Simulation summary

CsRbK4O2Cl2 (space group P4/m) / MACE-MPA-0+D3(BJ) (machine-learned potential) (remark: doubtful: the cell and its end members may not have kept one structure) / ΔE$_{mix}$ vs. P4/mbm RbK$_2$OCl and P4/mbm CsK$_2$OCl 2.773 meV atom⁻¹